Calculated properties

zincblende silicon carbide, Na atom occupying a C lattice site (Na_C), q = +3, Na displaced from the lattice site after relaxation | hybrid DFT (HSE06) (remark: from a small supercell, whose images affect the defect strongly; rough, as an atom is too loosely held to be harmonic) | stretching force constant between Na and Si (the 3 nearest Si among the neighbors of Na and of its starting site) 8.1 eV/Å² | stretching force constant between Na and C (the 3 nearest C among the neighbors of Na and of its starting site) 2.6 eV/Å² | stretching force constant between Na and Si (the 4th nearest Si among the neighbors of Na and of its starting site) 1.8 eV/Å²